{"formula": "BaCaSi", "sg": "Pnma", "xc": "r2SCAN+rVV10", "shear modulus [GPa]": 21, "Young's modulus [GPa]": 52}
{"formula": "CaGdMg2", "sg": "Fm-3m", "xc": "r2SCAN+rVV10", "shear modulus [GPa]": 24, "Young's modulus [GPa]": 58}
{"formula": "C11b Zr2Pd", "xc": "r2SCAN", "shear modulus [GPa]": 50, "Young's modulus [GPa]": 134}
{"formula": "Cu4Au3Al", "sg": "Immm", "xc": "r2SCAN", "shear modulus [GPa]": 44, "Young's modulus [GPa]": 120}
{"formula": "MgTi35", "sg": "P-6m2", "xc": "LDA", "shear modulus [GPa]": 42, "Young's modulus [GPa]": 114}
{"formula": "MnSn15Te16", "sg": "Im-3m", "xc": "r2SCAN+rVV10", "shear modulus [GPa]": 25, "Young's modulus [GPa]": 62}
{"formula": "CaAg3In2", "sg": "P6/mmm", "xc": "r2SCAN", "shear modulus [GPa]": 30, "Young's modulus [GPa]": 77}
{"formula": "SnSO4", "sg": "Pnma", "xc": "r2SCAN+rVV10", "shear modulus [GPa]": 16, "Young's modulus [GPa]": 42}
{"formula": "ordered Cd0.2Zn0.8Se", "sg": "R3m", "xc": "r2SCAN+rVV10", "shear modulus [GPa]": 25, "Young's modulus [GPa]": 66}
{"formula": "PdSbAs", "sg": "P213", "xc": "r2SCAN+rVV10", "shear modulus [GPa]": 49, "Young's modulus [GPa]": 128}
{"formula": "Sc8ZrN6", "sg": "R-3", "xc": "r2SCAN", "shear modulus [GPa]": 78, "Young's modulus [GPa]": 196}
{"formula": "AgC4N3", "sg": "Ima2", "xc": "r2SCAN+rVV10", "shear modulus [GPa]": 4, "Young's modulus [GPa]": 12}
{"formula": "MnGaAl2", "sg": "I4/mmm", "xc": "r2SCAN", "shear modulus [GPa]": 55, "Young's modulus [GPa]": 136}
{"formula": "ordered NaBr0.5Cl0.5", "sg": "P4/mmm", "xc": "r2SCAN", "shear modulus [GPa]": 15, "Young's modulus [GPa]": 37}
{"formula": "K6BeO4", "sg": "P63mc", "xc": "r2SCAN+rVV10", "shear modulus [GPa]": 25, "Young's modulus [GPa]": 63}
{"formula": "La16Ni7MnIr8O48", "sg": "P-1", "xc": "r2SCAN+U", "shear modulus [GPa]": 54, "Young's modulus [GPa]": 145}
{"formula": "Ho2Al3Si2", "sg": "C2/m", "xc": "r2SCAN", "shear modulus [GPa]": 74, "Young's modulus [GPa]": 176}
{"formula": "SiTe", "sg": "R3m", "xc": "r2SCAN", "shear modulus [GPa]": 36, "Young's modulus [GPa]": 82}
{"formula": "D023 HfAl3", "sg": "I4/mmm", "xc": "r2SCAN", "shear modulus [GPa]": 91, "Young's modulus [GPa]": 216}
{"formula": "ordered Ta0.75Nb0.25C", "sg": "Cmmm", "xc": "r2SCAN", "shear modulus [GPa]": 228, "Young's modulus [GPa]": 558}
{"formula": "TcFe8", "sg": "Fmmm", "xc": "r2SCAN", "shear modulus [GPa]": 63, "Young's modulus [GPa]": 170}
{"formula": "Fe9O10", "sg": "P-1", "xc": "r2SCAN+U+rVV10", "shear modulus [GPa]": 70, "Young's modulus [GPa]": 184}
{"formula": "Hf4Rh5Ir", "sg": "C2/m", "xc": "r2SCAN", "shear modulus [GPa]": 79, "Young's modulus [GPa]": 210}
{"formula": "CaGd2BeO5", "sg": "Pna21", "xc": "r2SCAN", "shear modulus [GPa]": 83, "Young's modulus [GPa]": 213}